Calculated properties

Formula & Case & Theory & Remark & Change in transition-state energy from the clean surface, with both energies relative to the gas [eV] \\
\hline
the reaction Ru(CH2CHCHCH2)(PhEt)* → Ru(CH2CHCHCH2)* + PhEt* on Ru(10-15) precovered with 5.9 O per nm² & 1.69 nm² cell, PhEt: ethylbenzene & optB88-vdW//rev-vdW-DF2 & the same calculation in rev-vdW-DF2 missed its lab check on clean surfaces' barriers; the layer rearranges into a higher form than its reference, and a lower one may exist; the search may have missed a lower arrangement of the layer; a lower path, on which other bonds change too, may exist; the clean surface's value is doubtful; only an estimate, as no saddle converged & 1.77 \\